Simulation summary

amorphous InGaZnO4 quenched at 270 K/ps, In atom (bonded to 5 O; 3.43 Å from the defect) at interstitial H (charge +1; as a hydroxyl; nearest metals In at 2.7 Å, Zn at 2.8 Å, In at 2.8 Å, In at 3.1 Å and In at 3.1 Å) | DFT-r2SCAN (remark: such values missed their lab check, which had only other elements; a learned potential made the glass; includes a lasting rearrangement of the glass) | C_Q(¹¹⁵In): 313 MHz | asymmetry parameter of the nuclear quadrupole interaction: 0.27
CH3CH2CH* → CH3CH2C* + H* on Ru(10-11) | RPBE//rev-vdW-DF2 | Ea from the adsorbed reactant: 0.26 eV
amorphous HfO2 with 6.7 OH/nm², reaction Hacac → acac* + H* (by O-H scission; Hacac = acetylacetone (enol)), 1.19 nm² cell, gas at 10 Pa | transition-state theory on HSE06-D3(BJ)//r2SCAN+rVV10 (remark: r2SCAN+rVV10 missed its lab check on sticking probabilities; one patch of a glass that a learned potential made; with estimated vibrations) | base-10 logarithm of the unimolecular rate constant from the adsorbed state in s⁻¹ at 250 °C: 10.6
(2×1) Si(001) with H termination everywhere else, band of the rock of SiH3 bonded to Ge (2 modes per cell) at the reacting site after the step SiH3CH3(g) → SiH3* + CH3* (at the two atoms of one dimer (bare Ge and bare Ge)), 2.4 nm² cell | r2SCAN+rVV10 (remark: not checked against measurements; this method's intensities are noisy on Si and Ge, and weak ones by twofold or more; the product may have lower forms) | integrated IR absorption intensity per cell, polarised along the surface normal: 0.6 km/mol
alpha-quartz SiO2 in P3_221, no. 154, defect pair of a substitutional P impurity at the Si site and a substitutional C impurity at the Si site (PSi–CSi), charge 0, spin 1/2, about C1 symmetry, nucleus: Si with 4 O at 1.61 to 1.63 Å, 2.7 Å from the atom with the most spin | DFT-HSE06 (remark: this charge is never the stable one) | site spin magnetisation (Voronoi-cell integration): 0.005 electrons | integrated p spin density inside the atomic PAW sphere: 0.002 electrons | integrated d spin density inside the atomic PAW sphere: 0.002 electrons
monoclinic ZrO2, migration of the Be interstitial, path: the lowest for long-range travel along one line, charge +2 | DFT-r2SCAN (remark: not checked against measurements) | diffusion barrier at -1.5% volume change under isotropic (hydrostatic) strain: 0.638 eV | migration energy at +2% biaxial strain in the (001) plane: 0.586 eV | Em under [100] uniaxial stress at -1% strain: 0.605 eV | Em under [100] uniaxial stress at +1% strain: 0.537 eV
tetragonal KNbO3 with a 180° domain wall parallel to (100), at -3% biaxial strain across the polar axis | DFT-PBEsol (remark: not checked against measurements) | domain-wall energy: 43.8 mJ/m² | difference in polarization between the domains on either side of the wall: 129.2 μC/cm²
single Al adatom on uncoated GaN(10-10) | r2SCAN+rVV10 (remark: this method missed its lab check on barriers; the search for paths was incomplete; a saddle lies slightly off the traced path) | Ed (hopping, easiest direction): 0.286 eV
amorphous Al2O3 with 7.2 OH/nm², reaction [C5H7O2]* + Mo(MeCp)(CO)2(NO) → [C5H7O2]Mo(MeCp)(CO)(NO)* + CO (Mo(MeCp)(CO)2(NO) = dicarbonyl(methylcyclopentadienyl)(nitrosyl)molybdenum) at a full inhibitor layer of acetylacetone (enol) (bound by Hacac + OH* → C5H7O2* + H2O; 3.6 per nm²), less one molecule per cell,, 1.11 nm² cell, gas at 10 Pa | transition-state theory on r2SCAN+rVV10 (remark: not checked against measurements; an unconfirmed saddle; one patch of a glass that a learned potential made; the slab has a lower form; with estimated vibrations) | log10 of the prefactor of the reaction from the adsorbed state in s⁻¹ at 250 °C: 11.3 | base-10 logarithm of the unimolecular rate constant from the adsorbed state in s⁻¹ at 250 °C: -12.7
lone Ir adatom on stepped Rh(111) at the B step (triangular microfacet) | RPBE (remark: the same calculation in r2SCAN+rVV10 missed its lab check on metal adatoms; the adatom is metastable, as it's lower once it enters or rearranges the surface) | adatom adsorption energy at the lower step edge, referenced to the isolated atom (negative if bound): -5.444 eV
clean Co(0001) single-crystal surface, ordered monolayer of the amine C18H39N (R-NH2 → RNH2*, R = octadecyl), 5.44 molecules per nm², 2 per cell | optB88-vdW on rev-vdW-DF2 geometries (remark: not checked against measurements; uncertain by about 0.2 μB) | spin moment change Δms of the FM slab on coating: -0.2 μB per molecule
Si at the Σ3 [1-10] symmetric tilt grain boundary with (111) boundary plane in bcc Mo, 1.45 solute atoms per nm² | DFT-r2SCAN (remark: this method missed its lab check) | lowest segregation energy E_seg,min with respect to the most stable solute site in bulk Mo (negative if bound): -0.96 eV
gas-phase dissociative ionization e⁻ + SiMe2(OEt) → SiMe2 + OEt⁺ (rearranged) + 2 e⁻ | CCSD(T)//ωB97X-D3(BJ) (remark: not checked against measurements) | 0 K thermochemical threshold energy: 10.09 eV
TiAl3-type HfGa3, averaged over orientations, single crystal with fully diffuse surfaces | r2SCAN + SOC + a Boltzmann size-effect model (remark: not checked against measurements; its bulk resistivity comes from a calculation that missed its lab check) | ρ(295 K) of a square wire, w = h = 5 nm: 40.9 μΩ cm | ρ(295 K) of a square wire, w = h = 10 nm: 26.1 μΩ cm | ρ(295 K) of a square wire, w = h = 20 nm: 18.6 μΩ cm | ρ(295 K) of a square wire, w = h = 50 nm: 14.2 μΩ cm
amorphous In-Zn oxide (In:Zn = 5:1), In atom (bonded to 5 O at 2.11 to 2.17 Å), defect-free, quenched sample 2 | HSE06 on r2SCAN geometries (remark: such values missed their lab check, which had only other elements; a learned potential made the glass) | C_Q(¹¹⁵In): -176 MHz